Calculated properties

| formula | space group | system | method | remark | fluorine adsorption energy ΔE<sub>ads</sub> per adatom (referenced to ½ F<sub>2</sub>, negative if favorable, without zero-point correction) [eV] |
|---|---|---|---|---|---|
| Cu | Fm-3m | free-standing 0.62 nm thick (111) film, 3 atomic layers, with 9 F atoms/nm² adsorbed in an ordered layer on the top face | PBEsol on rescaled r2SCAN geometries | not checked against measurements | -2.68 |